compound; case; functional; remark; result
otherwise H-covered AlN(0001) surface; "reaction N2H4(g) + C2H5* → N2H3* + C2H6(g) (exchange with a surface group; the molecule's H atom bonds to the surface group's C atom, and the rest of the molecule stays on the surface) at a surface Al atom, H on three top atoms in four, a neighbouring Al bears H, 1.00 nm² cell"; r²SCAN+rVV10; "its k-points omit Γ, so the gap may be too wide; the surface rearranged as it relaxed"; vacuum-aligned lowest empty level of the slab after reaction and purge of any gaseous product -3.00 eV
H-terminated Si(100)-(2×1) (one H per dimer atom); etch step (*Si)2(*SiH)Si• + CF4(g) → (*Si)2(*SiH)SiF + CF3(g) (the dangling bond taking F from CF4), 1.18 nm² cell; r²SCAN+rVV10; its k-points omit Γ, so the gap may be too wide; lowest unoccupied eigenvalue of the reacted slab, referenced to the vacuum level, with no gas-phase products present -3.79 eV
Ge(111) surface with each topmost Ge atom bonded to one H atom; etch step (*Ge)SiHCl2 + HCl(g) → *GeH + SiHCl3(g) (HCl breaking the last Si-Ge back bond), 1.25 nm² cell; HSE06-D3(BJ)//r²SCAN+rVV10; its k-points omit Γ, so the gap may be too wide; lowest unoccupied eigenvalue of the reacted slab, referenced to the vacuum level, with no gas-phase products present -3.05 eV
α-cristobalite SiO2(101) with 4.9 single silanols per nm²; "reaction O-AsCl2* + H2O → O-AsCl(OH)* + HCl (co-reactant's ligand exchange; following O-H* + AsCl3 → O-AsCl2* + HCl; the grafted As is bonded to one O of the surface), 1.63 nm² cell"; HSE06-D3(BJ)//r²SCAN+rVV10; -; vacuum-aligned lowest empty level of the slab after reaction and purge of any gaseous product -1.86 eV
Si0.5Ge0.5(100)-(2×1), with one H on each dimer atom; "etch step (*Ge)(*Si)Ge(OH)2 + H2O(g) + H2O(g) → (*Si)Ge(OH)3 + *GeH + H2O(g) (H2O breaking the Ge-Ge back bond, with a second H2O as the proton's relay; once the site has reacted with 1 H2O), at the Ge that starts bonded to O at 1.79, O at 1.80, Si at 2.40 and Ge at 2.44 Å, whose 2.44 Å bond breaks, 1.22 nm² cell"; HSE06-D3(BJ)//r²SCAN+rVV10; "its k-points omit Γ, so the gap may be too wide; one random arrangement of the alloy"; lowest unoccupied eigenvalue of the reacted slab, referenced to the vacuum level, with no gas-phase products present -3.04 eV